Computed values

Calculations on a Zn atom (neighbours O at 1.92, 1.95, 2.07 and 2.13 Å; nearest metal Zn at 2.71 Å) in amorphous phase of InGaZnO4 (270 K/ps quench) (quenched sample no. 3, free of defects) with HSE06 ΔSCF on r2SCAN geometries (remark: not checked against measurements; a learned potential made the glass) yield a zinc 2p core-level binding energy minus its mean value in the film without defects of 0.25 eV.
Calculations on the reaction cyclo[CH2CH2CH2CH2CH2]* → cyclo[CH2CH2CH2CH2CH]* + H* on Mo/N-terminated β-Mo2N(001) with optB88-vdW//rev-vdW-DF2 (remark: the same calculation in rev-vdW-DF2 missed its lab check) yield an activation energy (Ea) relative to the adsorbed reactant state of 0.78 eV and an energy of the activated complex relative to the reactant in the gas phase of 0.05 eV.
Calculations on the surface reaction CH2CHO_ads → CHCHO_ads + H_ads on single-crystal Mo(321) with harmonic transition-state theory on optB88-vdW//rev-vdW-DF2 (remark: the same calculation in rev-vdW-DF2 missed its lab check on barriers) yield a log10 of the forward rate coefficient in s⁻¹ at 200 °C of 8.6, a log10 of the forward rate coefficient in s⁻¹ at 300 °C of 9.4, a log10 of the forward rate coefficient in s⁻¹ at 400 °C of 10.0 and a log10(k_rev/s⁻¹) at 300 °C, per site at unit coverages of 4.1.
Calculations on Be on Si's site in diamond cubic Si (space group Fd-3m) with r²SCAN yield a nearest-neighbor Be-Si distance (charge state -1) of 2.20 Å and an off-centre displacement of the Be atom at charge -1 of 0.02 Å.
With r2SCAN on HSE06 geometries, we obtain for Cu on Hf's site in monoclinic HfO2 (space group P21/c) (charge 0, spin 1/2, about C1 symmetry, nucleus: Hf with 7 O at 2.04 to 2.25 Å, 3.49 Å from the atom with the most spin) (remark: hardly checked against measurements for such a metal; a lower, rearranged state exists; the isotropic part lacks core polarization) a ¹⁷⁷Hf isotropic hyperfine parameter a_iso of -6.64 MHz and a ¹⁷⁷Hf dipolar HFC A_dip (A∥ = A_iso + 2A_dip) of 0.35 MHz.
With rev-vdW-DF2, we obtain for the band of the Si-O stretch of OH bonded to Hf and Si (mixed with the motion of the slab's own bonds; one mode per cell) at the reacting site after the step O-HfCl3* + NH3 → O-HfCl2(NH2)* + HCl (earlier: HfCl4 binds at O-H and loses Cl as HCl) on alpha-cristobalite SiO2 (101) surface carrying 4.9 × 10¹⁴ single silanols/cm² (A_cell = 1.6 nm²) (remark: not checked against measurements; the product may have lower forms) a per-cell infrared absorption intensity for light polarized normal to the surface of 59 km/mol.
With HSEsol, we obtain for boron substituting for silicon in zircon-type hafnium silicate (most stable configuration of each charge state) (remark: not checked against measurements) a (-1/0) CTL above the VBM of 1.09 eV, a d(ET − EV)/dp, 0/-1 level of -4 meV/GPa and a ∂(E_CBM − ε(0/-1))/∂P of 26 meV/GPa.
With r²SCAN, we obtain for Sc at the (11-21)[1-100] symmetric tilt grain boundary of hcp Ru (A = 0.84 nm² per solute) (remark: only its sign was checked against measurements; the host has moments that may be an artifact) a change in Griffith work of interfacial separation per solute atom (Rice-Wang, negative if embrittling), solute at the energetically preferred site on either fracture surface of -1.58 eV and a change in ideal work of separation per area, solute in its most stable free-surface site on either side of -0.30 J/m².
Calculations on AlCl2I on Al-terminated gamma-TiAl(110) with rev-vdW-DF2 (remark: some starts fell apart, so it may be short-lived) yield a ΔE_ZPE upon adsorption of 0.01 eV, a net Bader charge of the adsorbate of -1.31 e, an adsorbate-induced work function change, one adsorbate per 1.37 nm² of 0.42 eV and a highest harmonic wavenumber of the adsorbate of 336 1/cm.
Calculations on nitrogen substituting for oxygen in YAG (YAG) (space group Ia-3d) with HSE06 (remark: the host's gap may be too narrow; not checked against measurements) yield a (+2/+4) CTL above the VBM of 1.62 eV, a (+2/+4) CTL below the CBM of 4.67 eV, a (0/+2) CTL above the VBM of 1.67 eV, a (0/+2) CTL below the CBM of 4.62 eV, a (-1/0) CTL above the VBM of 2.74 eV and a (-1/0) CTL below the CBM of 3.56 eV.
Calculations on interstitial H in amorphous In-Ga-Zn-O with an In:Ga:Zn atomic ratio of 2:1:1 (model 6 (171 atoms/cell)) with DD-PBE0 + transition-state theory with r2SCAN prefactors (remark: a learned potential made the glass; the activation energy is too high, to judge by measurements) yield a defect diffusivity at 100 °C in charge state +1, as log10(D in cm²/s) of -17.6, a defect diffusivity at 200 °C in charge state +1, as log10(D in cm²/s) of -14.1, a defect diffusivity at 300 °C in charge state +1, as log10(D in cm²/s) of -11.9 and a defect diffusivity at 400 °C in charge state +1, as log10(D in cm²/s) of -10.4.
Calculations on magnesium substituting for silicon in beta-silicon nitride with HSE06 yield a nearest-neighbor Mg-N distance (charge state 0) of 1.91 Å, an off-centre displacement of the Mg atom at charge 0 of 0.11 Å, a nearest-neighbor Mg-N distance (charge state -1) of 1.92 Å and an off-centre displacement of the Mg atom at charge -1 of 0.10 Å.